With ωB97X, we obtain for tetragonal F2 Se1 Sr2 in I4/mmm, No. 139 a calculated electronic band gap of 8.46 eV.
With DFT-PBEsol, we obtain for rhombohedral Ba1 Cu2 Ni1 in R3m, No. 160 (lattice fixed to that of BaIr2Ni) a density of states within about 0.2 eV of the Fermi energy of 0.581 states/eV per atom, an average Fermi velocity of 4.697 10⁵ m/s, a direction-averaged Drude plasma frequency of 4.466 eV, a basal-plane Drude plasma energy ħω_p of 5.151 eV, an intraband plasma frequency ωp (E ∥ c) of 2.601 eV and a directionally averaged resistivity–mean free path product of 14.00 10⁻¹⁶ Ω m².